compound	symmetry	system	functional	remark	net spin magnetization integrated over the cell [Bohr magnetons]	maximum local spin moment [Bohr magnetons]
Ba1 Br1 H5 O3	No. 129	sulfur replacing bromine, substituted fraction x = 1/4	vdW-DF2	-	1	0.814
Cs1 Mn1 Te2	No. 2	neutral lithium at an interstitial site, 32 atoms/cell	r2SCAN+rVV10	doubtful	0.327	4.281
In4 Mg1 Mn1 S8	No. 160	antimony replacing sulfur (next to 3 In and 1 Mg), substituted fraction x = 1/16	r2SCAN+rVV10	not the ground state; doubtful: the moment doesn't fit the electron count, so bands are partly filled on this k-mesh	9.4	4.497
Ag1 F4 Fe1	No. 63	ruthenium replacing iron, substituted fraction x = 1/6	PBEsol	not the ground state	26	3.966
N4 Nb1 Ta2 V1	No. 187	manganese replacing vanadium, substituted fraction x = 1/4	PBEsol	doubtful: the moment doesn't fit the electron count, so bands are partly filled on this k-mesh	1.875	2.458
Y3Sc2In2N7	R3m	neutral H interstitial, 42-atom cell	r2SCAN0	doubtful	0.500	0.049
VB2F8	C2/m	neutral Cu interstitial, 33-atom cell	r2SCAN+rVV10	-	10	2.623
indium tantalate	No. 30	neutral antisite tantalum on the indium sublattice, 24 atoms/cell	PBEsol	doubtful: the moment doesn't fit the electron count, so bands are partly filled on this k-mesh	0.707	0.158